DFT results

## gold (Fm-3m, No. 225), substitutional Mo on the Au site at the 1/2⟨110⟩ 60° dislocation, Burgers vector 1/2⟨110⟩, line along ⟨110⟩, glide plane (111), one defect per 8.7 Å of line
DFT-PBEsol results
distance from Mo to its nearest atom (in the bulk): 2.84 Å
Löwdin charge of Mo (in the bulk): -0.16 e
Hirshfeld moment of Mo (in the bulk): 0.86 μB

## molybdenum interstitial in amorphous Ta3N5, charge +4, mean over cells' lowest sites
DFT-r2SCAN results
remark: this method missed its lab check; a learned potential made the glass
distance from Mo to its nearest atom: 1.83 Å

## carborundum (P6_3mc, No. 186), Mo substituting for Si at the C-core basal-plane 90° Shockley partial, 4H polytype, Burgers vector 1/3⟨1-100⟩, line along ⟨11-20⟩, glide plane (0001), core structure: glide set, with the single-period reconstruction, one defect per 12.3 Å of line
DFT-r2SCAN results
distance from Mo to its nearest atom (at the core, charge 0): 1.82 Å
Löwdin charge of Mo (at the core, charge 0): 1.05 e
distance of its best site from the core's centre (charge 0): 1.3 Å
excess Voronoi volume of its best site in the clean core (charge 0): 2.7 %

## molybdenum interstitial in amorphous As2Se3, charge +2, mean over cells' lowest sites
DFT-r2SCAN results
remark: this method missed its lab check; a learned potential made the glass; the guest binds to a flaw of the glass in some cells
distance from Mo to its nearest atom: 2.33 Å